DFT results

r2SCAN+rVV10 predicts that C14H10BrF3O4 (space group P-1) has an average partial charge on carbon by Bader partitioning of 0.44 e, an average partial charge on hydrogen by Bader partitioning of 0.08 e, an average partial charge on oxygen by Bader partitioning of -1.19 e, an average partial charge on bromine by Bader partitioning of -0.17 e and an average partial charge on fluorine by Bader partitioning of -0.68 e.
r2SCAN+rVV10 gives the barium zinc zirconium sulfide Ba6Zn6ZrS14 (space group I4/mcm) an average partial charge on barium by Bader partitioning of 1.52 e, an average partial charge on zinc by Bader partitioning of 0.92 e, an average partial charge on zirconium by Bader partitioning of 2.20 e and an average partial charge on sulfur by Bader partitioning of -1.20 e.